First-principles data

| Formula | Symmetry | Functional | Remark | Phonon-limited resistivity at 300 K [μΩ cm] |
|---|---|---|---|---|
| tetragonal Sc$_2$Y | I4/mmm, tetragonal | DFT (r2SCAN) | doubtful | 99 |